Simulation summary

compound & case & functional & remark & result \\
\hline
a free-standing (111) film of 2 cation layers cut from polar orthorhombic (Pca21) ZrO2 & polar axis c, with 1 × (F⁻ added on the positive face and O replaced by F on the negative face) per 46 Å² cell & r2SCAN+rVV10 & not checked against measurements & mean cation Bader charge in cation layer 1 (counted from the polarization's positive face) 2.67 e; mean cation Bader charge in cation layer 2 (counted from the polarization's positive face) 2.66 e \\
(111)-cut slab of cubic HfO$_2$ (P-43m) with 5 cationic layers and vacuum on both sides & F substituted for O at 2 F per O, 2 O replaced per 44 Å² on each face & r2SCAN+rVV10 & not checked against measurements; the film left that phase as it relaxed, and what it became depends on the search & mean cation Bader charge in cation layer 1 (counted from the surface, mean of both faces) 2.68 e; mean cation Bader charge in cation layer 2 (counted from the surface, mean of both faces) 2.66 e; mean cation Bader charge in cation layer 3 (counted from the surface, mean of both faces) 2.66 e \\
a free-standing (100) film of 6 cation layers cut from polar orthorhombic (Pca21) Hf0.5Zr0.5O2 & polar axis c, Hf and Zr in alternate planes, with 1 × (O replaced by 2 F) on each face per 26 Å² cell & r2SCAN+rVV10 & not checked against measurements & mean cation Bader charge in cation layer 1 (counted from the polarization's positive face) 2.68 e; mean cation Bader charge in cation layer 2 (counted from the polarization's positive face) 2.67 e; mean cation Bader charge in cation layer 3 (counted from the polarization's positive face) 2.67 e; mean cation Bader charge in cation layer 4 (counted from the polarization's positive face) 2.67 e; mean cation Bader charge in cation layer 5 (counted from the polarization's positive face) 2.67 e; mean cation Bader charge in cation layer 6 (counted from the polarization's positive face) 2.68 e \\